Calculated properties

cluster of 5 Au atoms on the bare MgO(100) surface, energetically best arrangement flat on the substrate | r²SCAN+rVV10 (remark: the flat form isn't level) | d_min(Au-Au) in the cluster 2.60 Å | nearest-neighbour distance to surface O 2.34 Å | Σq_Bader over the cluster atoms -0.60 e | sum of the Hirshfeld spin moments of the cluster atoms 0.8 Bohr magnetons | E_adh, frozen free-cluster reference (positive = bound) 2.69 eV
Au_4 on Ru(0001)-(2×2)-O (0.25 ML, hcp sites), energetically best arrangement flat on the substrate | r²SCAN+rVV10 (remark: the slab's magnetism may be an artefact) | d_min(Au-Au) in the cluster 2.77 Å | nearest-neighbour distance to surface Ru 2.62 Å | Σq_Bader over the cluster atoms -0.60 e | sum of the Hirshfeld spin moments of the cluster atoms 0.0 Bohr magnetons | E_adh, frozen free-cluster reference (positive = bound) 8.96 eV